Computed values

Li3In [Fm-3m] by DFT-PBE -> net moment 0.00 μB per atom
TlBa2TaO6 [I4/m] by r2SCANh -> net moment 0.00 μB per atom
Cs3 O4 Pa1 [Amm2, No. 38] by DFT-r2SCAN -> net moment 0.00 μB per atom
CuCr2S4 [Cm] by DFT-PBE -> net moment 0.71 μB per atom [experimental value: CuCr2S4 (spinel, Fd-3m): saturation moment per atom = 0.654 μB (4 K)]
Ba4 In1 Nb1 O8 [P4/nmm, No. 129] by DFT-r2SCAN -> net moment 0.00 μB per atom
RbAlH2 [Cmcm] by DFT-HSE06 -> net moment 0.00 μB per atom
Br9 Tl3 Y2 [P-3m1, No. 164] by r2SCAN+rVV10 -> net moment 0.00 μB per atom
KNaMo2O6 [Fm-3m] by DFT-PBE -> net moment 0.00 μB per atom
Cl6 Cs2 Ni1 Pd1 [P-3m1, No. 164] by r2SCAN+U -> net moment 0.00 μB per atom
Hg3S2F2 [I213] by DFT-r2SCAN -> net moment 0.00 μB per atom
Be1 C1 N2 [P4<sub>2</sub>/mmc, No. 131] by DFT-HSE06 -> net moment 0.00 μB per atom
Ir1 Mn3 N1 [P6<sub>3</sub>/mmc, No. 194] by DFT-r2SCAN -> net moment 0.68 μB per atom
Hf4CoZn3 [Im-3m] by DFT-r2SCAN -> net moment 0.00 μB per atom
Mn1 N2 Sr1 [I-42d, No. 122] by DFT-PBEsol -> net moment 0.00 μB per atom
Ba2 Co1 O3 [Cmcm, No. 63] by r2SCAN+U -> net moment 0.00 μB per atom
Br6 Cu1 Nb1 [P1, No. 1] by r2SCAN+D4 -> net moment 0.00 μB per atom